Simulation summary

Formula & Space group & Case & Theory & Remark & Cleaving energy [J/m²] \\
\hline
TaV$_{3}$Te$_{8}$ & No. 166 & free-standing 2D crystal, 1-layer slab & rev-vdW-DF2 & doubtful: the cells may differ in a second way, such as a distortion that only some of them made, so their differences needn't come from the stated change & 0.4 \\
Mg$_{2}$MnI$_{6}$ & No. 162 & free-standing 2D crystal, 1-layer slab & rVV10 & - & 0.3 \\
ordered MgBr$_{0.5}$I$_{1.5}$ & No. 6 & free-standing 2D crystal, 2-layer-thick film & r2SCAN+rVV10 & - & 0.2 \\
RhTeBr & No. 156 & free-standing 2D crystal, 3-layer-thick film & LDA+SOC & - & 0.2 \\
Ta$_{2}$Te$_{3}$ & No. 11 & free-standing 2D crystal, 2-layer-thick film & rVV10 & - & 0.5 \\
CdCl2-type NiO$_{2}$ & - & free-standing 2D crystal, 4-layer-thick film & DFT-LDA & - & 0.3 \\
ZrTeS$_{4}$ & No. 10 & free-standing 2D crystal, 2-layer-thick film & r2SCAN+rVV10 & - & 0.3 \\
CaThI$_{6}$ & No. 12 & free-standing 2D crystal, 1-layer slab & r2SCAN+D3(BJ) & - & 0.2 \\
CuAsSe$_{2}$ & No. 62 & free-standing 2D crystal, 2-layer-thick film & r2SCAN+D3(BJ) & - & 0.7 \\
ordered Hf$_{0.8}$Zr$_{0.2}$Se$_{2}$ & No. 12 & free-standing 2D crystal, 2-layer-thick film & PET-OMAD-S+D3(BJ) (machine-learned potential) & - & 0.8 \\
Mg$_{2}$Al$_{2}$S$_{3}$Te$_{2}$ & No. 164 & free-standing 2D crystal, 2-layer-thick film & SCAN+rVV10 & - & 0.2 \\
ordered WS$_{1.5}$Se$_{0.5}$ & No. 11 & free-standing 2D crystal, 1-layer slab & r2SCAN+D3(BJ) & - & 0.5 \\
Na$_{2}$TcI$_{6}$ & No. 148 & free-standing 2D crystal, 2-layer-thick film & r2SCAN+rVV10 & - & 0.2 \\
ordered GaTe$_{0.5}$Se$_{0.5}$ & No. 62 & free-standing 2D crystal, 1-layer slab & DFT-LDA & - & 0.1 \\
Mo$_{3}$Re$_{2}$S$_{10}$ & No. 8 & free-standing 2D crystal, 1-layer slab & rVV10 & - & 0.5 \\
ZrPt$_{2}$Se$_{5}$Te & No. 8 & free-standing 2D crystal, 2-layer-thick film & r2SCAN+D3(BJ) & - & 0.4 \\
InTe & No. 166 & free-standing 2D crystal, 3-layer-thick film & vdW-DF2 & - & 0.2 \\
BiSbTe$_{3}$ & No. 160 & free-standing 2D crystal, 1-layer slab & rev-vdW-DF2 & - & 0.4 \\
SnGeSe4 & C2/c & sheet, 1 layer & MACE-MPA-0+D3(BJ) (machine-learned potential) & - & 0.4 \\
HfMoSn$_{3}$Se$_{10}$ & No. 8 & free-standing 2D crystal, 1-layer slab & rVV10 & - & 0.4 \\
BiTe$_{2}$Br$_{4}$ & No. 2 & free-standing 2D crystal, 1-layer slab & r2SCAN+D3(BJ) & - & 0.3 \\
Hf$_{2}$NbTe$_{2}$ & No. 139 & free-standing 2D crystal, 3-layer-thick film & r2SCAN+D3(BJ) & doubtful & 0.6 \\
Sb$_{2}$STe$_{2}$ & No. 10 & free-standing 2D crystal, 1-layer slab & r2SCAN+D3(BJ) & doubtful: differences from other cells or methods may come from unequal k-meshes, smearings or other settings & 0.3 \\
NbS2 & R3m & sheet, 2 layers & rVV10 & - & 0.6 \\